First-principles data

compound  system  functional  remark  quadrupole coupling C_Q of ¹⁷O [MHz]
low-density amorphous InGaZnO₄ (4.75 g/cm³)  O atom (bonded to 1 In, 1 Ga and 2 Zn; 3.78 Å from the defect) at an O vacancy holding one H (charge -1; as H on metal; the missing O was bonded to 2 In, 1 Ga and 1 Zn; nearest metals Zn at 2.1 Å, Ga at 2.2 Å, In at 2.6 Å, Ga at 3.2 Å and In at 3.2 Å)  LAK on r2SCAN geometries  such values missed their lab check; a learned potential made the glass; it may ionize in a larger cell; metals trap two of the electrons, and in HSE06 such forms are almost never as stable as charge +1; includes a lasting rearrangement of the glass  -3.18